Computed values

octafluorocyclobutane adsorbed on Si(110), with one H on each top Si atom, 0.80 intact molecules per nm²; r2SCAN+rVV10; deformation energy of the surface 0.00 eV; deformation energy of the adsorbate 0.01 eV; interaction energy of the deformed adsorbate and surface -0.29 eV; nonlocal dispersion term of the adsorption energy -0.23 eV
Ru(EtCp)2 adsorbed on bare RuAl(110), 1.00 intact molecules per nm²; r2SCAN+rVV10 (remark: partly dissociated, with a bond stretched by over 18%; at best metastable, as a reacted form is lower in r2SCAN+rVV10); deformation energy of the surface 0.84 eV; deformation energy of the adsorbate 5.40 eV; interaction energy of the deformed adsorbate and surface -8.05 eV; nonlocal dispersion term of the adsorption energy -1.28 eV
AlMeCl2 adsorbed on fluorinated α-Al2O3(0001), with 15.3 bridging F per nm², 0.73 intact molecules per nm²; r2SCAN+rVV10; deformation energy of the surface 0.03 eV; deformation energy of the adsorbate 0.02 eV; interaction energy of the deformed adsorbate and surface -0.47 eV; nonlocal dispersion term of the adsorption energy -0.28 eV
BuPO3H2 adsorbed on Si0.5Ge0.5(100)-(2×1), with one H on each dimer atom, 0.41 intact molecules per nm²; r2SCAN+rVV10 (remark: one random arrangement of the alloy; at best metastable, as a reacted form is lower in r2SCAN+rVV10); deformation energy of the surface 0.03 eV; deformation energy of the adsorbate 0.03 eV; interaction energy of the deformed adsorbate and surface -0.75 eV; nonlocal dispersion term of the adsorption energy -0.40 eV
CH3 adsorbed on bare CoSi2(111), ending in a Si-Co-Si trilayer, coverage 0.91 per nm², intact; r2SCAN+rVV10; deformation energy of the surface 0.13 eV; deformation energy of the adsorbate 0.32 eV; interaction energy of the deformed adsorbate and surface -2.84 eV; nonlocal dispersion term of the adsorption energy -0.14 eV; zero-point energy change on adsorption 0.17 eV; highest harmonic wavenumber of the adsorbate 3108 cm-1
Pt(MeCp)Me3 adsorbed on W(110), with half a layer of O in threefold hollows (2×1), coverage 0.88 per nm², intact; r2SCAN+rVV10; deformation energy of the surface 0.03 eV; deformation energy of the adsorbate 0.03 eV; interaction energy of the deformed adsorbate and surface -1.01 eV; nonlocal dispersion term of the adsorption energy -0.63 eV
HCl adsorbed on fluorinated anatase TiO2(101), with 5.2 terminal F and 5.2 bridging F per nm², coverage 0.86 per nm², intact; r2SCAN+rVV10; deformation energy of the surface 0.02 eV; deformation energy of the adsorbate 0.00 eV; interaction energy of the deformed adsorbate and surface -0.23 eV; nonlocal dispersion term of the adsorption energy -0.11 eV; zero-point energy change on adsorption 0.03 eV; highest harmonic wavenumber of the adsorbate 2908 cm-1
InMe2Cl adsorbed on α-cristobalite SiO2(101) with 4.9 single silanols per nm², 0.61 intact molecules per nm²; r2SCAN+rVV10; deformation energy of the surface 0.31 eV; deformation energy of the adsorbate 0.13 eV; interaction energy of the deformed adsorbate and surface -1.69 eV; nonlocal dispersion term of the adsorption energy -0.29 eV
MgCp2 adsorbed on bare AlN(10-10), 1.08 intact molecules per nm²; r2SCAN+rVV10 (remark: partly dissociated, with a bond stretched by over 18%); deformation energy of the surface 1.12 eV; deformation energy of the adsorbate 2.54 eV; interaction energy of the deformed adsorbate and surface -7.10 eV; nonlocal dispersion term of the adsorption energy -0.76 eV
MoCl5 on an isolated monolayer of MoS2, 0.72 intact molecules per nm²; r2SCAN+rVV10; deformation energy of the surface 0.00 eV; deformation energy of the adsorbate 0.00 eV; interaction energy of the deformed adsorbate and surface -0.49 eV; nonlocal dispersion term of the adsorption energy -0.37 eV; zero-point energy change on adsorption 0.01 eV; highest harmonic wavenumber of the adsorbate 440 cm-1
CO2 on the 0.25 ML hcp-O (2×2) precovered Ru(0001) surface, 0.99 intact molecules per nm²; r2SCAN+rVV10; deformation energy of the surface 0.02 eV; deformation energy of the adsorbate 0.01 eV; interaction energy of the deformed adsorbate and surface -0.50 eV; nonlocal dispersion term of the adsorption energy -0.22 eV; zero-point energy change on adsorption 0.01 eV; highest harmonic wavenumber of the adsorbate 2385 cm-1
H2O adsorbed on hydroxylated m-HfO2(-111), 2.3 terminal + 2.3 bridging OH nm⁻², 0.76 intact molecules per nm²; r2SCAN+rVV10; deformation energy of the surface 0.27 eV; deformation energy of the adsorbate 0.05 eV; interaction energy of the deformed adsorbate and surface -1.72 eV; nonlocal dispersion term of the adsorption energy -0.15 eV; zero-point energy change on adsorption 0.12 eV; highest harmonic wavenumber of the adsorbate 3743 cm-1
BCl3 adsorbed on a β-Si3N4(0001) surface terminated with 6.0 OH nm⁻² and 6.0 NH nm⁻², 0.67 intact molecules per nm²; r2SCAN+rVV10 (remark: the surface is metastable, as it has a lower form; a bond of the surface opens); deformation energy of the surface 1.66 eV; deformation energy of the adsorbate 1.83 eV; interaction energy of the deformed adsorbate and surface -4.62 eV; nonlocal dispersion term of the adsorption energy -0.34 eV; zero-point energy change on adsorption 0.03 eV; highest harmonic wavenumber of the adsorbate 1098 cm-1
atomic O adsorbed on bare cubic TaN(100), distorted, 0.65/nm² coverage; r2SCAN+rVV10 (remark: a lower magnetic state wasn't used; distant slab atoms move, so it may depend on the cell's size; the thin slab distorts; the surface is metastable, as it has a lower form; a bond of the surface opens); deformation energy of the surface 1.49 eV; interaction energy of the deformed adsorbate and surface -8.68 eV; nonlocal dispersion term of the adsorption energy 0.06 eV; zero-point energy change on adsorption 0.08 eV; highest harmonic wavenumber of the adsorbate 626 cm-1
AlHMe2 adsorbed on bare C54-TiSi2(001), 0.64 intact molecules per nm²; r2SCAN+rVV10 (remark: the thin slab distorts; the surface is metastable, as it has a lower form; at best metastable, as a reacted form is lower in r2SCAN+rVV10); deformation energy of the surface 0.29 eV; deformation energy of the adsorbate 2.30 eV; interaction energy of the deformed adsorbate and surface -4.84 eV; nonlocal dispersion term of the adsorption energy -0.33 eV
atomic Cl adsorbed on the clean Cu2O(111) surface, 0.81/nm² coverage; r2SCAN+rVV10 (remark: a self-trapped state could be lower; the gap nearly closes, so it's sensitive to the cell and method; distant slab atoms move, so it may depend on the cell's size; the surface is metastable, as it has a lower form); deformation energy of the surface 0.33 eV; interaction energy of the deformed adsorbate and surface -3.84 eV; nonlocal dispersion term of the adsorption energy -0.13 eV; zero-point energy change on adsorption 0.03 eV; highest harmonic wavenumber of the adsorbate 421 cm-1